Simulation summary

When InCu2LaO5 (P-1) is calculated with r²SCAN, the calculated least direct gap is 0.72 eV.

We ran r²SCAN+rVV10 on Sb3S4 (Pnma) (no spin) and found that its volume is 25 Å³ per atom.

We ran r²SCAN on AgPdFe2 (R-3m) (remark: the magnetic order is undecided) and found that its magnetic moment is 1.5 μB per atom.

We ran r²SCAN+rVV10 on RuBiAgO4 (P1) and found that its formation energy is -1.0 eV per atom.

When NiAs-type CrSe is calculated with PBEsol+DMFT at 600 K with a fixed double counting, the magnetic ions' share of the states at the poorer edge of the gap by DMFT, taken as 0 if there is no gap or a wide band sets it is 0.00 % and the mean lasting moment of the Cr atoms by DMFT is 3.98 μB.

We ran r²SCAN on the (01-12) surface of BaBiMgOsO6 (R3) and found that its surface energy is 0.9 J/m².

When RbKAgO4N (Pca21) (no spin) is calculated with r²SCAN, the formation energy is -0.9 eV per atom.

We ran r²SCAN on Os8Ta12C11 (P-3) and found that its volume is 12 Å³ per atom.

We ran r²SCAN on Co4Rh5Be3 (P4/mmm) and found that its bulk modulus is 221 GPa.

We ran r²SCAN on NbCu2O4F (Cmc21) and found that its largest atomic moment is 0.63 μB, its magnetisation is 0.00 T and its lead of parallel spins over the best other order is -13 meV per magnetic atom.

When MgBe2H6 (C2/c) is calculated with HSE, the calculated band gap is 6.1 eV.

We ran r²SCAN on ZnBe6C2N2 (R-3m) and found that its bulk modulus is 207 GPa.